DFT results

Q: What does MS2 give for NaCr2O4 (#141) (lattice fixed to that of NaMo2O4)?
A: The maximum atom-resolved spin moment is 2.366 μB.